Simulation summary

## LaPtIn3 (space group Fmm2, no. 42)
GGA-PBEsol results
average volume per atom: 24.0 A^3/atom

## SnTaGe2 (space group P3m1, no. 156)
r²SCAN results
enthalpy of formation: 0.33 eV/atom

## Sc3CoNi2 (space group P4/mmm, no. 123)
r²SCAN results
net magnetic moment μ: 0.16 μB per atom

## Sr2AuP (space group R-3m)
HSE results
average volume per atom: 32.2 A^3/atom